DFT-r2SCAN predicts that BGdMgO₄ (#62) has a shear modulus of 67 GPa and a modulus of elasticity in tension of 172 GPa.
DFT-PBEsol predicts that C₂₆Y₆Zr₂₁ (#225) has a shear modulus of 140 GPa and a modulus of elasticity in tension of 342 GPa.